Simulation summary

Within LDA, Mg$_2$RuH$_6$ in #225 is found to have a volume of 7.7 Å³/atom.
AlBiSe in #11 (ε_[010] = -2.4%, uniaxial) was studied in rVV10, where its volume equals 30.3 Å³/atom.
Within LAK, TaPd2P2 in P-3m1 is found to have a volume of 16.3 Å³/atom.
Within LDA, YZrIr$_2$Al in #119 is found to have a volume of 19.0 Å³/atom.